DFT results

HgSr₂I₄ (R3̄m) / LDA / effective mass of electrons 0.65 mₑ
LiAlSe2O8 (C2/m) / r²SCAN / static dielectric constant ε_0 9.0
ordered K₀.₅Na₁.₅Te (P4̄m2) / PBEsol / cell volume per atom 35.0 Å³ per atom
ordered Al₀.₅Ga₀.₅P₀.₂₅As₀.₇₅ (Pmm2) / DSH / computed energy gap 2.08 eV